DFT results

r2SCAN + Landauer transport run on C interstitial at the asymmetric 22° (10 -9 -1 7)/(5 -11 6 7) grain boundary in hcp Ru, site ranked 31 of 101 from the most stable by a learned potential, 0.84 solute atoms per nm² (remark: this method missed its lab check on pure metals' clean boundaries; the solute changed the boundary's structure) finished: increase in resistance-area product over the clean boundary = -0.015 fΩ m², specific resistance = 0.648 fΩ m², mean electron reflection probability for incidence from the (10 -9 -1 7) grain = 50.1 %, mean electron reflection probability for incidence from the (5 -11 6 7) grain = 51.3 %, Landauer conductance divided by cross-sectional area = 0.7831 ×10¹⁵ S/m²
LAK + Landauer transport run on N at the Σ19 (116)[1-10] symmetric tilt grain boundary in bcc Mo, interstitial, 1.63 solute atoms per nm² (remark: the same calculation in r2SCAN missed its lab check on pure metals' clean boundaries; may not be converged) finished: increase in resistance-area product over the clean boundary = -0.103 fΩ m², specific resistance = 0.794 fΩ m², mean probability of electron backscattering at the interface = 48.6 %, Landauer conductance divided by cross-sectional area = 0.6120 ×10¹⁵ S/m²
PBEsol + Landauer transport run on C at the Σ5 [001] symmetric tilt grain boundary with (210) boundary plane in fcc Cu, interstitial, 7.0 solute atoms per nm² (remark: the same calculation in r2SCAN missed its lab check on pure metals' clean boundaries) finished: increase in resistance-area product over the clean boundary = 0.489 fΩ m², specific resistance = 0.629 fΩ m², mean probability of electron backscattering at the interface = 42.2 %, Landauer conductance divided by cross-sectional area = 0.6703 ×10¹⁵ S/m²